perovskite KVF3 (Pm-3m) by r²SCAN+U => largest atomic magnetic moment 2.26 Bohr magnetons, μ0M 0.00 T, energy of the lowest non-ferromagnetic order relative to the ferromagnetic state -36 meV per magnetic atom
PtVO4 (Cmmm) by r²SCAN+U => largest atomic magnetic moment 0.84 Bohr magnetons, μ0M 0.00 T, energy of the lowest non-ferromagnetic order relative to the ferromagnetic state -17 meV per magnetic atom